We ran PBE on MgGeO3 (space group R32) and found that its Voigt–Reuss–Hill shear modulus is 96.53 GPa, its Young's modulus (Voigt–Reuss–Hill average) is 243.8 GPa, its C11 is 303.1 GPa, its C12 is 120.9 GPa and its C13 is 89.06 GPa.